First-principles data

CdGe2O5 (space group P-1), at 600 K by r²SCAN → lattice component of thermal conductivity (κ$_{l}$) 2.3 W/m-K, lattice thermal conductivity κ$_{pure}$ of isotopically pure material 2.3 W/m-K, phonon thermal conductivity for a grain size of 100 nm 2.0 W/m-K, lattice thermal diffusivity 0.67 mm²/s, constant-volume volumetric heat capacity ρc_v 3.36 MJ/(m³ K), heat-capacity-weighted relative anharmonic linewidth (% of phonon frequency) 5.2
GaScSr$_{2}$Se$_{5}$ (space group Cmc2$_{1}$, #36), absolute temperature 600 K by r²SCAN+rVV10 → lattice component of thermal conductivity (κ$_{l}$) 1.1 W/m-K, lattice thermal conductivity κ$_{pure}$ of isotopically pure material 1.1 W/m-K, phonon thermal conductivity for a grain size of 100 nm 0.99 W/m-K, lattice thermal diffusivity 0.71 mm²/s, constant-volume volumetric heat capacity ρc_v 1.60 MJ/(m³ K), heat-capacity-weighted relative anharmonic linewidth (% of phonon frequency) 3.8
GeIrSe (space group P2$_{1}$, no. 4), temperature: 600 K by r²SCAN → κ$_{L}$ along a 8.2 W/m-K, phonon thermal conductivity along b 8.8 W/m-K, lattice thermal conductivity κ$_{l}$ in the c direction 8.8 W/m-K
In$_{4}$AsP$_{3}$ (space group Amm2, no. 38), temperature: 300 K by r²SCAN+rVV10 → κ$_{L}$ along a 36 W/m-K, phonon thermal conductivity along b 32 W/m-K, lattice thermal conductivity κ$_{l}$ in the c direction 34 W/m-K
WMoSe$_{4}$ (space group P$\bar{6}$m2, no. 187), temperature: 600 K by r²SCAN+rVV10 → κ$_{L}$ along a 25 W/m-K, phonon thermal conductivity along b 25 W/m-K, lattice thermal conductivity κ$_{l}$ in the c direction 0.86 W/m-K
YFeTeO$_{6}$ (space group P$\bar{3}$1c, no. 163), temperature: 600 K by r²SCAN+U → lattice component of thermal conductivity (κ$_{l}$) 4.7 W/m-K, lattice thermal conductivity κ$_{pure}$ of isotopically pure material 4.7 W/m-K, phonon thermal conductivity for a grain size of 100 nm 3.6 W/m-K, lattice thermal diffusivity 1.5 mm²/s, constant-volume volumetric heat capacity ρc_v 3.06 MJ/(m³ K), heat-capacity-weighted relative anharmonic linewidth (% of phonon frequency) 2.8
sodium yttrium orthosilicate (NaYSiO$_{4}$) (space group Pnma, no. 62), temperature: 600 K by r²SCAN → lattice component of thermal conductivity (κ$_{l}$) 2.9 W/m-K, lattice thermal conductivity κ$_{pure}$ of isotopically pure material 2.9 W/m-K, phonon thermal conductivity for a grain size of 100 nm 2.4 W/m-K, lattice thermal diffusivity 1.0 mm²/s, constant-volume volumetric heat capacity ρc_v 2.85 MJ/(m³ K), heat-capacity-weighted relative anharmonic linewidth (% of phonon frequency) 3.6
SnGe$_{2}$As$_{3}$ (space group C2/m, no. 12), temperature: 600 K by r²SCAN+rVV10 → lattice component of thermal conductivity (κ$_{l}$) 5.0 W/m-K, lattice thermal conductivity κ$_{pure}$ of isotopically pure material 5.1 W/m-K, phonon thermal conductivity for a grain size of 100 nm 3.1 W/m-K, lattice thermal diffusivity 3.1 mm²/s, constant-volume volumetric heat capacity ρc_v 1.62 MJ/(m³ K), heat-capacity-weighted relative anharmonic linewidth (% of phonon frequency) 1.2